{"compound": "Nb2VMo", "space_group": "Fm-3m", "system": "(110) surface, 11.2 Å film", "method": "GAM", "E_vac − EF [eV]": 4.39}
{"compound": "Ta4W3Mo4 (100) surface", "space_group": "C2/m", "system": "14.3 Å slab", "method": "DFT (LDA)", "E_vac − EF [eV]": 3.67}
{"compound": "RuPdP", "space_group": "F-43m", "method": "DFT-HSE06", "calculated band gap [eV]": 0.00}
{"compound": "IrAsTe", "space_group": "P2_1/c", "system": "neutral V_Ir, 24-atom supercell, referenced to the pure elements", "method": "WC", "remark": "doubtful: it includes the strain energy of another functional's geometry", "defect formation energy [eV]": 3.10}
{"compound": "Sr3Ti2O6 (101) surface", "space_group": "I4/mmm", "system": "11.5 Å slab", "method": "DFT-HSE06", "E_vac − EF [eV]": 1.81}
{"compound": "K2VCl3F", "space_group": "Immm", "system": "S_Cl (next to 1 V), 1-in-15 replacement", "method": "HSE12", "remark": "not the ground state", "calculated largest spacing between adjacent energy levels near the Fermi level [eV]": 2.768, "calculated energy of the lowest unoccupied state relative to the highest occupied state [eV]": 2.768, "total spin moment per cell [μ_B]": 14, "highest spin magnetic moment among all atomic sites [μ_B]": 2.404}
{"compound": "SrRuFeGe2", "space_group": "I-4m2", "method": "PET-OMat-S (machine-learned potential)", "VRH shear modulus G [GPa]": 35.96, "aggregate Young's modulus Y (VRH) [GPa]": 91.32, "elastic stiffness c11 [GPa]": 128.8, "elastic stiffness c12 [GPa]": 31.24, "elastic stiffness c13 [GPa]": 57.04, "elastic stiffness c33 [GPa]": 66.77}
{"compound": "In2Al4N3P3", "space_group": "P3m1", "method": "ωB97X", "calculated largest spacing between adjacent energy levels near the Fermi level [eV]": 4.790, "calculated energy of the lowest unoccupied state relative to the highest occupied state [eV]": 4.790}